Formula, System, Method, Remark, Result
freestanding (100)-oriented tetragonal Hf0.5Zr0.5O2 (P42/nmc) thin film with a thickness of 8 cation layers, "bare slab biaxially strained by -3%, Hf and Zr on alternating cation planes, indices based on a 3.6 × 3.6 × 5.2 Å unit cell", r²SCAN+rVV10, "not checked against measurements; the film left that phase as it relaxed, and what it became depends on the search", "mean cation Bader charge QB in cation layer 1 from the surface, averaged over the upper and lower faces 2.60 e; mean cation Bader charge QB in cation layer 2 from the surface, averaged over the upper and lower faces 2.66 e; mean cation Bader charge QB in cation layer 3 from the surface, averaged over the upper and lower faces 2.67 e; mean cation Bader charge QB in cation layer 4 from the surface, averaged over the upper and lower faces 2.67 e"
"substrate-free ZrO2 film with a thickness of 8 cation layers, cut parallel to the (101) plane of the polar Pca21 crystal", "c-axis polarization, 1 HF added to each side of the slab, in-plane cell area 37 Å²", r²SCAN+rVV10, not checked against measurements; it may have no barrier to the lower form; only metastable, "layer-averaged cation Bader charge (cation layer 1, numbered from the positive face of the polarisation) 2.66 e; layer-averaged cation Bader charge (cation layer 2, numbered from the positive face of the polarisation) 2.67 e; layer-averaged cation Bader charge (cation layer 3, numbered from the positive face of the polarisation) 2.69 e; layer-averaged cation Bader charge (cation layer 4, numbered from the positive face of the polarisation) 2.68 e; layer-averaged cation Bader charge (cation layer 5, numbered from the positive face of the polarisation) 2.68 e; layer-averaged cation Bader charge (cation layer 6, numbered from the positive face of the polarisation) 2.68 e"